First-principles data

monoclinic YLaO3 (No. 8) by DFT-r2SCAN → formation energy -3.75 eV atom⁻¹